The (111) surface of AuSn2 in Fm-3m (3.9 Å film) was studied in WC (remark: doubtful: it includes the strain energy of another functional's geometry), where its γ_surf equals 0.44 J/m^2.

Within MACE-MPA-0+D3(BJ) (machine-learned potential), the (010) surface of BiNbO4 in P2/c (11.5 Å film) is found to have a γ_surf of 0.69 J/m^2.

the monoclinic TiGe₂O₆(001) surface in C2, No. 5 (17.6 Å film) was studied in DFT-PBE, where its average nearest-neighbor distance ⟨dNN⟩ equals 1.766 Å, its film thickness measured between the outermost atomic centers equals 14.87 Å and its shortest interatomic distance equals 1.753 Å.

The (0001) surface of In in P63/mmc (13.8 Å film) was studied in r2SCAN+rVV10, where its theoretical Eg equals 0.00 eV. Measurements on bulk In (I4/mmm) find a band gap of 0 eV (a metal, no gap).

Within PET-OMat-S (machine-learned potential), the monoclinic iron arsenide FeAs₄(001) surface in C2/c, No. 15 (14.8 Å film) is found to have a γ_surf of 0.50 J/m^2.

the orthorhombic titanium platinum silicide TiPtSi₂(100) surface in Pmn2₁, No. 31 (8.0 Å film) was studied in DFT (LDA), where its vacuum work function equals 4.52 eV.

Within DFT-PBEsol, a 2D sheet of InGaSeTe is found to have a theoretical largest spacing between adjacent energy levels near the Fermi level of 0.448 eV and a theoretical E_gap (HOMO-LUMO) of 0.448 eV.

Ga4TeSe3 in Cm was studied in PBE+D3(BJ), where its direction-averaged hole mass mh (harmonic mean) equals 0.181 m_e.

In substituting for Cd (site 2 of 2) in Cd2MnS3 in P3m1 (12.5% In) was studied in DFT-PBE (remark: not the ground state), where its cell length a equals 4.127 Å, its unit-cell edge length c equals 10.11 Å, its mean distance between the dopant and its 4 nearest neighbours equals 2.594 Å and its relative change in volume per atom equals 0.884 %.

The point defect Si_Ti⁰ in monoclinic TiSi₂O₆ in C2, No. 5 (36-atom cell, from the pure elements) was studied in r2SCAN+rVV10, where its formation enthalpy equals 0.54 eV.

the orthorhombic Pb₃SSe₂(010) surface in Immm, No. 71 (9.1 Å film) was studied in DFT-PBEsol, where its γ_surf equals 0.28 J/m^2.

Within DFT-PBEsol, the point defect V_N⁰ in trigonal AlBNP in P3m1, No. 156 (under -1% of biaxial strain in the (0001) plane (on the ordered crystal's own axes), 36-atom cell) (remark: doubtful) is found to have a total spin moment ms of the cell of 0.104 Bohr magnetons and a maximum spin magnetic moment on a single atom of 0.012 Bohr magnetons.

the rhombohedral In₂PSb(11-20) surface in R3m, No. 160 (4.4 Å film) was studied in PBE+D3(BJ), where its ionization potential (IP) equals 5.06 eV.

Within DFT-r2SCAN, ZnSiO3 in C2/m (remark: doubtful) is found to have a direction-averaged hole mass mh (harmonic mean) of 1.248 m_e.

SiGe in Cm was studied in DFT (LDA), where its theoretical largest spacing between adjacent energy levels near the Fermi level equals 0.222 eV and its theoretical E_gap (HOMO-LUMO) equals 0.222 eV. As measured, Si0.5Ge0.5 (alloy, amorphous) has an optical gap of 1.43 eV (film, hydrogenated a-Si,Ge:H, about 50 at.% Ge, magnetron sputtered, Tauc plot).

Within HSEsol, a 2D sheet of orthorhombic Ge₂PBr in Pmn2₁, No. 31 (2 layers) is found to have an ionization potential (IP) of 5.86 eV.